Compound	Space group	Functional	Remark	E_form [eV/atom]
Cs6OSTe	P3m1, no. 156	r2SCAN+D4	-	-1.2
ordered Sr0.5Ca0.5PbTe0.5Se0.5S	Pm, no. 6	r²SCAN	-	-1.4
Ge2MoSi2Ti	Amm2, no. 38	HSE	-	-0.3
CaCdSn	P63mc, no. 186	HSE	-	-0.6
Sc3Hf2ZrP6	C2/m	LDA	doubtful: it includes the strain energy of another functional's geometry	-1.5
ordered TaTiGe0.5Si0.5	P4mm, no. 99	AM05	-	-0.6
Br2ClIn	P1, no. 1	LDA	doubtful: it includes the strain energy of another functional's geometry	-1.3
CuTiZr	Imma, no. 74	GGA-PBEsol	-	0.0
Ca4O13Sc6	I-43m, no. 217	MACE-MPA-0 (machine-learned potential)	-	-3.3
ordered Ga0.5Al0.5P0.25Sb0.5As0.25	C2, no. 5	HSE	-	-0.4
AsGaO3	R3m, no. 160	rSCAN	doubtful: it includes the strain energy of another functional's geometry	-1.6
Hf3Te2	I4/mmm, no. 139	RPA@r2SCAN	-	-0.7